Computed values

compound & symmetry & system & method & remark & result & experiment \\
\hline
AgMg2GaTe4 & I-42m & - & r2SCAN meta-GGA & no self-trapped carrier was found & hole self-trapping energy 0.00 eV & - \\
BeMg$_7$S$_{24}$Zn$_{16}$ & Pm, #6 & - & r²SCANh & - & volume 20.2 Å³/atom & - \\
AlNO$_2$Zn$_2$ & Pca2$_1$, #29 & - & HSE06 hybrid DFT & - & calculated least direct gap 3.11 eV & - \\
BaC4O4 & I4/mcm & - & G0W0 with spin-orbit coupling & - & calculated band gap 5.56 eV & - \\
NaRbTe$_5$ & Cm, #8 & - & r²SCAN+rVV10 & - & density 4.86 g/cm³; energy above competing phases 56 meV/atom; cohesive energy 2.60 eV/atom & - \\
Fe$_7$Mn & I4/mmm, #139 & - & r2SCAN meta-GGA & - & density 7.62 g/cm³; energy above competing phases 60 meV/atom; cohesive energy 4.42 eV/atom; states at Fermi level 0.66 per eV per atom & - \\
A-site-ordered perovskite Cu$_3$Mn$_4$O$_{12}$Y & - & - & r2SCAN meta-GGA & - & elongation of the equilibrium shape 1; flatness of the equilibrium shape 1; mean surface energy of the equilibrium shape 1.521 J/m²; formation energy of a 5 nm particle -1.811 eV per atom; sphericity of the equilibrium shape 0.97 & - \\
Al$_4$CaO$_8$Pb(1 0 0) surface & P2$_1$, #4 & - & r2SCAN meta-GGA & - & ionization energy 4.49 eV & - \\
AuInSe$_2$ & Ibam, #72 & - & r²SCAN+rVV10 & - & volume 26.4 Å³/atom & - \\
BO$_3$SbSr$_3$ & P6$_3$/mmc, #194 & - & r²SCAN+rVV10 & - & bulk modulus 59 GPa & - \\
Sc4As3 & I-43d & - & r²SCAN, harmonic & - & lowest optical phonon at Γ (negative if imaginary) by r2SCAN 110 cm⁻¹; highest phonon at Γ without the LO shift by r2SCAN 252 cm⁻¹; lowest phonon among the waves that double the cell (negative if imaginary) by r2SCAN 76 cm⁻¹; most imaginary phonon (negative, or 0 if there is none) by r2SCAN 0 cm⁻¹; top of the phonon spectrum by r2SCAN 253 cm⁻¹; mean phonon frequency by r2SCAN 175 cm⁻¹ & - \\
rock-salt titanium(IV) carbide & Fm$\bar{3}$m, #225 & - & r²SCAN+rVV10 & - & bulk modulus 267 GPa & bulk modulus 242 GPa (NaCl structure, from elastic constants) \\
A15 Nb3Sn & Pm-3n & (100) surface & BEEF-vdW, on RPBE's structures & - & adsorption energy of H by BEEF-vdW -0.84 eV; adsorption energy of OH by BEEF-vdW -1.79 eV; adsorption energy of H less that of OH by BEEF-vdW 0.95 eV & - \\
Al$_2$Ba$_6$O$_{10}$ & I4/m, #87 & neutral vacant oxygen site ($\mathrm{Va_{O}}$), O-rich & r2SCAN meta-GGA & - & defect formation energy -0.06 eV & - \\
Bi6SbO12 & R-3 & - & r2SCAN meta-GGA & - & volume 15.3 Å³/atom & - \\
GaIn$_7$O$_{12}$ & C2/c, #15 & - & HSE06 hybrid DFT & - & energy of formation -1.65 eV/atom & - \\
Ce$_2$Nd$_2$O$_7$ & Cmcm, #63 & - & r2SCAN meta-GGA & - & energy of formation -3.61 eV/atom & - \\
Ta7Al14C18 & P1 & no spin & r2SCAN meta-GGA & - & volume 11.2 Å³/atom & - \\
CaPr$_2$Te$_4$ & P2/m, #10 & - & r²SCAN+rVV10 & - & shear modulus 22 GPa; Young's modulus 55 GPa & - \\
Hf2CuSi2 & C2/m & (001) surface & r2SCAN meta-GGA & - & work function 4.81 eV & - \\
Cr$_8$InO$_{48}$Te$_8$Y$_7$(01$\bar{1}$1) surface & P$\bar{1}$, #2 & - & r²SCAN+U & may be polar & surface energy 1.34 J/m2 & - \\
Al$_2$Ru & I4/mmm, #139 & - & r2SCAN meta-GGA & - & energy of formation -0.75 eV/atom & - \\
InSiSe3 & P-31m & neutral In vacancy & r²SCAN+rVV10 & - & change of the net moment by a vacancy 0.42 μB & - \\
CuZr$_2$ & I4/mcm, #140 & - & r2SCAN meta-GGA & - & net moment 0.00 μB/atom & - \\